Simulation summary

[r2SCAN meta-GGA] alpha-Zr5Si4, (113) facet: specific surface energy = 2.04 J m-2
[r2SCAN meta-GGA] Si13As9 [P2/m], (201) surface (remark: may be polar): specific surface energy = 0.32 J m-2
[r2SCAN+rVV10] Cs3RbTe3S3 [P1, #1], (-111) facet: specific surface energy = 0.27 J m-2
[r2SCAN meta-GGA] Mg2BeSiB2C2 [P3m1], (0001) surface: specific surface energy = 1.79 J m-2
[r2SCAN+rVV10] (BF3)(PF3) [P2_12_12_1, #19], (120) facet (remark: perhaps lowered by a distortion): specific surface energy = 0.09 J m-2
[r2SCAN meta-GGA] RhSn [Pnma, #62], (011) facet: specific surface energy = 1.28 J m-2
[r2SCAN meta-GGA] YGaAlSi [Cmcm, #63], (131) facet: specific surface energy = 0.77 J m-2
[r2SCAN meta-GGA] MgRhGa [P-3m1, #164], (10-13) facet: specific surface energy = 0.99 J m-2